Simulation summary

| Compound | Space group | Case | Theory | Remark | Result |
|---|---|---|---|---|---|
| AlB2-type CrB2 | - | Sb_Cr, 1 in 8 | DFT-HSE06 | - | near-Fermi-level density of states (DOS, window half-width ≈ 0.4 eV) 0.202 states/eV per atom; spin polarisation of the electronic states near the Fermi level 27.70 %; total magnetic moment per cell 17.59 μB; largest single-site spin moment (m_max) 2.796 μB |
| MnAu5In | P4/mmm | V_Mn⁰, 28-atom cell | SOGGA | - | near-Fermi-level density of states (DOS, window half-width ≈ 0.4 eV) 0.430 states/eV per atom; spin polarisation of the electronic states near the Fermi level -18.28 %; total magnetic moment per cell 13.67 μB; largest single-site spin moment (m_max) 4.114 μB |
| Hf5Si3 | P63/mcm | W_Si, 1 in 12 | r2SCAN+SOC | - | near-Fermi-level density of states (DOS, window half-width ≈ 0.4 eV) 0.543 states/eV per atom |
| Nb8FeS9 | R3m | far pair | r2SCAN+rVV10 | - | near-Fermi-level density of states (DOS, window half-width ≈ 0.4 eV) 0.556 states/eV per atom; spin polarisation of the electronic states near the Fermi level -12.62 %; total magnetic moment per cell 5.49 μB; largest single-site spin moment (m_max) 3.152 μB |
| Ba4Mg3 | Cmmm | Al_Mg, 1 in 12 | DFT-HSE06 | - | near-Fermi-level density of states (DOS, window half-width ≈ 0.4 eV) 1.105 states/eV per atom |
| Pt9ZnIn2 | P4/mmm | Cd substituting for In, 1 in 4 | DFT-PBEsol | - | near-Fermi-level density of states (DOS, window half-width ≈ 0.4 eV) 0.747 states/eV per atom |
| AlB2-type NbB2 | P6/mmm | - | MS0 | - | near-Fermi-level density of states (DOS, window half-width ≈ 0.4 eV) 0.320 states/eV per atom |
| TiAgAl2 | I-4m2 | Ag_Al⁰ (site 1 of 2), 36-atom cell | DFT-r2SCAN | - | near-Fermi-level density of states (DOS, window half-width ≈ 0.4 eV) 0.759 states/eV per atom |
| InGa5N5As | Cm | - | DFT-PBEsol | - | near-Fermi-level density of states (DOS, window half-width ≈ 0.4 eV) 0.054 states/eV per atom |
| Y5RhAu4 | P4/mmm | V_Y⁰ (site 2 of 3), 40-atom cell | r2SCAN+SOC | - | near-Fermi-level density of states (DOS, window half-width ≈ 0.4 eV) 0.582 states/eV per atom |
| Y8CoAg2 | C2/m | - | vdW-DF2 | - | near-Fermi-level density of states (DOS, window half-width ≈ 0.4 eV) 1.042 states/eV per atom |
| Hf3CoSi3 | C2/m | - | r2SCAN+SOC | - | near-Fermi-level density of states (DOS, window half-width ≈ 0.4 eV) 0.469 states/eV per atom |
| Ta2PdS6 | C2/m | Ir substituting for Ta, 1 in 6 | rVV10 | doubtful: the average over energy may be far from the value at the Fermi level itself, and can even change the other way | near-Fermi-level density of states (DOS, window half-width ≈ 0.4 eV) 0.161 states/eV per atom |
| Ti5Ge3N | P63/mcm | C_N, 1 in 4 | DFT-HSE06 | doubtful: the average over energy may be far from the value at the Fermi level itself, and can even change the other way | near-Fermi-level density of states (DOS, window half-width ≈ 0.4 eV) 0.412 states/eV per atom |
| Sn2Ge3 | I41 | neutral Ge vacancy (next to 2 Ge and 2 Sn), 30-atom cell | TPSS | - | near-Fermi-level density of states (DOS, window half-width ≈ 0.4 eV) 0.210 states/eV per atom |
| Nb6WIr | Amm2 | Ti_Nb (site 1 of 4), 1 in 24 | OFR2 | - | near-Fermi-level density of states (DOS, window half-width ≈ 0.4 eV) 0.770 states/eV per atom |